| crystal | symmetry | system | method | remark | result |
|---|---|---|---|---|---|
| HZO (HfZrO4) | Pc, no. 7 | F substituting for O next to Mg substituting for Hf, polar orthorhombic phase, Hf and Zr in alternate (001) planes, charge -1, on the O site with 2 Hf at 2.04 to 2.13 Å and 1 Zr at 2.17 Å, atom: Mg with 1 F at 2.09 Å and 6 O at 2.10 to 2.50 Å, part of the defect | PBEsol ΔSCF on r²SCAN geometries | such values missed their lab check, which had only other elements; the frozen core may make Mg's shifts 10 to 20% too large | Mg 2p XPS chemical shift vs. Mg on the Hf site (q = -2) 0.36 eV |
| the reaction SiCl2CH2CHCH2* → CH2CHCH2* + SiCl2* on Si-terminated MnP-type RhSi(011) (axes b < a < c) | - | - | rev-vdW-DF2 | this method missed its lab check | barrier height from the adsorbed reactant to the transition state 0.35 eV |
| Σ51 (551)[1-10] symmetric tilt grain boundary in CsCl-type IrAl | - | - | r2SCAN meta-GGA | - | shortest distance between two aluminum atoms 2.51 angstrom; shortest Al–Ir separation 2.38 angstrom; shortest distance between two iridium atoms 2.74 angstrom |
| bare Mo(110) | - | ordered monolayer of the carboxylic acid C19H38O2 (R-COOH → RCOO* + ½ H2, R = octadecyl), 4.77 molecules per nm², 1 per cell | rev-vdW-DF2 | this kind of calculation missed its lab check; such changes were mostly too negative; a carboxylate has bent over, and binds through its carbon too | work function change upon coating -0.89 eV |